Simulation summary

PBEsol predicts that W5RuPt4 [P4/mmm] has an atomic volume of 15.0 Å3/atom.